Simulation summary

r2SCAN+rVV10 predicts that an antiparallel bilayer of ZrS2 on GaSe with its upper layer shifted 1/6 of the cell's long diagonal from AbbA AcB stacking (sites lettered from the bottom, anions in capitals, strained to a common lattice, AbbA BaC is at 1/3) (remark: not checked against measurements) has a ΔE_stack w.r.t. AbbA BaC of 35.12 meV per unit cell, a vdW gap d_vdW (atomic plane to atomic plane) of 3.495 Å and a Δφ (electrostatic potential in vacuum, above minus below) of -100.9 mV.